r2SCAN run on one added water molecule (whole or as two hydroxyls) in amorphous In-Zn oxide (In:Zn = 5:1), charge 0, as two hydroxyls, with O bonded to In at 2.17 Å, In at 2.30 Å, In at 2.34 Å, and O bonded to In at 2.17 Å, In at 2.32 Å, In at 2.58 Å (remark: a learned potential made the glass) finished: harmonic frequency of the defect's highest localized mode with the host clamped = 3641 cm^-1, average Bader charge of those O atoms = -1.29 e
r2SCAN run on F interstitial in amorphous In-Ga-Zn-O (In:Ga:Zn = 3:1:2), -1 charge state, F as fluoride coordinated to two In atoms at 2.07 and 2.11 Å (remark: a learned potential made the glass) finished: harmonic frequency of the defect's highest localized mode with the host clamped = 489 cm^-1, atoms-in-molecules (AIM) charge on that fluorine atom = -0.79 e
r2SCAN run on single water molecule incorporated molecularly or as two hydroxyl groups in amorphous indium gallium zinc oxide (In:Ga:Zn = 4:1:1), charge 0, as two hydroxyls, with O bonded to Zn at 2.08 Å, In at 2.26 Å, In at 2.26 Å, and O bonded to In at 2.09 Å, In at 2.17 Å (remark: a learned potential made the glass) finished: harmonic frequency of the defect's highest localized mode with the host clamped = 3702 cm^-1, average Bader charge of those O atoms = -1.25 e
r2SCAN run on interstitial F in loosely packed, low-density amorphous InGaZnO4 (4.75 g/cm³), defect charge -1, fluoride anion with Ga–F and In–F bonds of 2.06 and 2.18 Å, respectively (remark: a learned potential made the glass) finished: harmonic frequency of the defect's highest localized mode with the host clamped = 340 cm^-1, atoms-in-molecules (AIM) charge on that fluorine atom = -0.80 e
r2SCAN run on interstitial F in amorphous In-Ga-Zn oxide (In:Ga:Zn = 2:3:1), charge -1, as a fluoride ion, with F bonded to Zn at 2.14 Å, In at 2.20 Å, In at 2.29 Å (remark: a learned potential made the glass) finished: harmonic frequency of the defect's highest localized mode with the host clamped = 365 cm^-1, atoms-in-molecules (AIM) charge on that fluorine atom = -0.80 e
r2SCAN run on chlorine interstitial in a-Ga2O3, charge -1, as a chloride ion, with Cl bonded to Ga at 2.24 Å, Ga at 2.67 Å (remark: a learned potential made the glass) finished: harmonic frequency of the defect's highest localized mode with the host clamped = 306 cm^-1, atoms-in-molecules (AIM) charge on that chlorine atom = -0.66 e
r2SCAN run on F on O's site in amorphous In-Ga oxide (In:Ga = 1:5), charge -1, as a fluoride ion, with two electrons trapped near it, with F bonded to Ga at 1.90 Å, Ga at 2.07 Å, Ga at 2.17 Å (remark: a learned potential made the glass) finished: harmonic frequency of the defect's highest localized mode with the host clamped = 434 cm^-1, atoms-in-molecules (AIM) charge on that fluorine atom = -0.80 e
r2SCAN run on Cl on O's site in amorphous In-Ga oxide (In:Ga = 1:2), charge +1, as a chloride ion, with Cl bonded to Ga at 2.30 Å, Ga at 2.64 Å (remark: a learned potential made the glass) finished: harmonic frequency of the defect's highest localized mode with the host clamped = 292 cm^-1, atoms-in-molecules (AIM) charge on that chlorine atom = -0.63 e
r2SCAN run on F occupying the oxygen site in amorphous 10:1:1 In-Ga-Zn oxide, charge -1, as a fluoride ion, with two electrons trapped near it, with F bonded to In at 2.21 Å, In at 2.32 Å, In at 2.35 Å (remark: a learned potential made the glass; in a larger cell the conduction band may take its electrons) finished: harmonic frequency of the defect's highest localized mode with the host clamped = 325 cm^-1, atoms-in-molecules (AIM) charge on that fluorine atom = -0.80 e
r2SCAN run on N occupying the oxygen site in amorphous 1:3:2 In-Ga-Zn oxide, charge -1, as a nitride ion, with N bonded to Ga at 1.86 Å, Ga at 1.89 Å, Zn at 1.96 Å, In at 2.39 Å (remark: a learned potential made the glass) finished: harmonic frequency of the defect's highest localized mode with the host clamped = 729 cm^-1, atoms-in-molecules (AIM) charge on that nitrogen atom = -1.60 e
r2SCAN run on F on O's site in amorphous In-Zn oxide (In:Zn = 1:2), charge -1, as a fluoride ion, with two electrons trapped near it, with F bonded to Zn at 2.01 Å, In at 2.19 Å, Zn at 2.24 Å (remark: a learned potential made the glass; in a larger cell the conduction band may take its electrons) finished: harmonic frequency of the defect's highest localized mode with the host clamped = 337 cm^-1, atoms-in-molecules (AIM) charge on that fluorine atom = -0.81 e
r2SCAN run on N occupying the oxygen site in amorphous 4:2:3 In-Ga-Zn oxide, charge -1, as a nitride ion, with N bonded to Ga at 1.88 Å, Zn at 1.97 Å, Zn at 2.00 Å, In at 2.19 Å (remark: a learned potential made the glass) finished: harmonic frequency of the defect's highest localized mode with the host clamped = 643 cm^-1, atoms-in-molecules (AIM) charge on that nitrogen atom = -1.58 e
r2SCAN run on F interstitial in amorphous In-Ga-Zn-O (In:Ga:Zn = 1:1:2), charge -1, as a fluoride ion, with F bonded to Zn at 2.00 Å, Zn at 2.39 Å, In at 2.49 Å (remark: a learned potential made the glass) finished: harmonic frequency of the defect's highest localized mode with the host clamped = 345 cm^-1, atoms-in-molecules (AIM) charge on that fluorine atom = -0.81 e
r2SCAN run on chlorine interstitial in a-In2O3, charge -1, as a chloride ion, with Cl bonded to In at 2.58 Å, In at 2.60 Å, In at 2.96 Å (remark: a learned potential made the glass) finished: harmonic frequency of the defect's highest localized mode with the host clamped = 284 cm^-1, atoms-in-molecules (AIM) charge on that chlorine atom = -0.70 e
r2SCAN run on N occupying the oxygen site in amorphous 3:1:1 In-Ga-Zn oxide, charge state -1, nitride ion, bond lengths N–Zn 1.98 Å and N–In 2.09, 2.12 and 2.14 Å (remark: a learned potential made the glass) finished: harmonic frequency of the defect's highest localized mode with the host clamped = 637 cm^-1, atoms-in-molecules (AIM) charge on that nitrogen atom = -1.52 e
r2SCAN run on Cl occupying the oxygen site in amorphous 2:2:1 In-Ga-Zn oxide, charge +1, as a chloride ion, with Cl bonded to In at 2.45 Å, In at 2.51 Å, In at 2.55 Å (remark: a learned potential made the glass) finished: harmonic frequency of the defect's highest localized mode with the host clamped = 332 cm^-1, atoms-in-molecules (AIM) charge on that chlorine atom = -0.64 e
r2SCAN run on F occupying the oxygen site in amorphous 3:2:1 In-Ga-Zn oxide, charge -1, as a fluoride ion, with two electrons trapped near it, with F bonded to In at 2.15 Å, Zn at 2.23 Å, Ga at 2.29 Å (remark: a learned potential made the glass; in a larger cell the conduction band may take its electrons) finished: harmonic frequency of the defect's highest localized mode with the host clamped = 343 cm^-1, atoms-in-molecules (AIM) charge on that fluorine atom = -0.81 e
r2SCAN run on N on O's site in amorphous In-Ga-Zn oxide (In:Ga:Zn = 2:1:2), charge -1, as a nitride ion, with N bonded to Zn at 1.95 Å, In at 2.05 Å, In at 2.13 Å, In at 2.14 Å (remark: a learned potential made the glass) finished: harmonic frequency of the defect's highest localized mode with the host clamped = 694 cm^-1, atoms-in-molecules (AIM) charge on that nitrogen atom = -1.52 e
r2SCAN run on interstitial fluorine in amorphous gallium zinc oxide (Ga:Zn = 1:5), charge state -1, F⁻ ion bound to Zn (2.01 Å), Zn (2.09 Å) and Zn (2.14 Å) (remark: a learned potential made the glass) finished: harmonic frequency of the defect's highest localized mode with the host clamped = 340 cm^-1, atoms-in-molecules (AIM) charge on that fluorine atom = -0.79 e
r2SCAN run on F_O in amorphous In-Zn oxide (In:Zn = 1:1), charge +1, as a fluoride ion, with F bonded to Zn at 2.16 Å, Zn at 2.17 Å, Zn at 2.29 Å, In at 2.36 Å (remark: a learned potential made the glass) finished: harmonic frequency of the defect's highest localized mode with the host clamped = 292 cm^-1, atoms-in-molecules (AIM) charge on that fluorine atom = -0.81 e
r2SCAN run on F on O's site in amorphous In-Ga oxide (In:Ga = 3:1), charge +1, as a fluoride ion, with F bonded to In at 2.20 Å, In at 2.24 Å, In at 2.31 Å (remark: a learned potential made the glass) finished: harmonic frequency of the defect's highest localized mode with the host clamped = 376 cm^-1, atoms-in-molecules (AIM) charge on that fluorine atom = -0.80 e
r2SCAN run on F occupying the oxygen site in amorphous 2:1:1 In-Ga-Zn oxide, charge -1, as a fluoride ion, with two electrons trapped near it, with F bonded to In at 2.05 Å, Ga at 2.24 Å (remark: a learned potential made the glass) finished: harmonic frequency of the defect's highest localized mode with the host clamped = 404 cm^-1, atoms-in-molecules (AIM) charge on that fluorine atom = -0.78 e
r2SCAN run on interstitial O in amorphous In-Ga-Zn oxide (In:Ga:Zn = 1:3:6), charge -2, as an oxide ion, with O bonded to Zn at 1.93 Å, Zn at 1.94 Å, Zn at 2.01 Å, Zn at 2.34 Å (remark: a learned potential made the glass) finished: harmonic frequency of the defect's highest localized mode with the host clamped = 542 cm^-1, atoms-in-molecules (AIM) charge on that oxygen atom = -1.28 e
r2SCAN run on N_O in amorphous In-Ga oxide (In:Ga = 2:1), charge -1, as a nitride ion, with N bonded to In at 2.12 Å, In at 2.13 Å, In at 2.14 Å, In at 2.16 Å (remark: a learned potential made the glass) finished: harmonic frequency of the defect's highest localized mode with the host clamped = 640 cm^-1, atoms-in-molecules (AIM) charge on that nitrogen atom = -1.51 e
r2SCAN run on interstitial fluorine in amorphous indium gallium oxide (In:Ga = 1:1), charge -1, as a fluoride ion, with F bonded to Ga at 2.02 Å, Ga at 2.06 Å, In at 2.40 Å (remark: a learned potential made the glass) finished: harmonic frequency of the defect's highest localized mode with the host clamped = 378 cm^-1, atoms-in-molecules (AIM) charge on that fluorine atom = -0.80 e
r2SCAN run on interstitial F in amorphous Ga-Zn oxide (Ga:Zn = 1:2), charge -1, as a fluoride ion, with F bonded to Zn at 1.98 Å, Zn at 2.09 Å, Zn at 2.13 Å (remark: a learned potential made the glass) finished: harmonic frequency of the defect's highest localized mode with the host clamped = 359 cm^-1, atoms-in-molecules (AIM) charge on that fluorine atom = -0.78 e
r2SCAN run on Cl on O's site in amorphous In-Ga-Zn oxide (In:Ga:Zn = 1:2:1), charge +1, as a chloride ion, with Cl bonded to Zn at 2.35 Å, Zn at 2.44 Å, Zn at 2.49 Å (remark: a learned potential made the glass) finished: harmonic frequency of the defect's highest localized mode with the host clamped = 238 cm^-1, atoms-in-molecules (AIM) charge on that chlorine atom = -0.66 e
r2SCAN run on N_O in amorphous In-Zn oxide (In:Zn = 2:1), charge -1, as a nitride ion, with N bonded to In at 2.09 Å, In at 2.10 Å, In at 2.11 Å, In at 2.22 Å (remark: a learned potential made the glass) finished: harmonic frequency of the defect's highest localized mode with the host clamped = 721 cm^-1, atoms-in-molecules (AIM) charge on that nitrogen atom = -1.54 e